Simulation summary

formula	space group	case	theory	result
NiAg2CuIn2	P3m1, No. 156	(0001) plane strained biaxially by -3%	r2SCAN meta-GGA	lattice constant a 4.374 Å; c lattice constant 5.801 Å; theoretical density 9.805 g cm⁻³; average nearest-neighbour interatomic distance 2.668 Å; minimum first-shell distance around Ag 2.699 Å; d_max from Ag to its first coordination shell 3.323 Å
Mn2NiWO6	R3, No. 146	-	PBE+U	lattice constant a 5.324 Å; c lattice constant 14.02 Å